DFT results

crystal, space group, theory, enthalpy of formation [eV atom⁻¹]
Ba3Pb2Nb4O15, "P3m1, #156", MACE-MPA-0 (machine-learned potential), -2.67